Simulation summary

We ran HSE06 defect energies with mass action on WS$_2$ (dopant: Nb, doping density: 10^20.7/cm³, growth: 1100 °C at anion share 0.9) (remark: an upper limit) and found that its log10 of the compensating charge density in cm⁻³ is 12.
When SnSe (dopant: Na, doping density: 10^18.3/cm³, growth: 300 °C at anion share 1) is calculated with HSE (33% exact exchange) defect energies in mass action (remark: an upper limit), the log10 of the compensating charge density in cm⁻³ is 12.
We ran VASP (PBEsol with hybrid band edges) on germanium (dopant: gallium, concentration: 10^19.7 atoms/cm³, growth temperature: 600 °C) (remark: an upper limit) and found that its log10 of the compensating charge density in cm⁻³ is 12.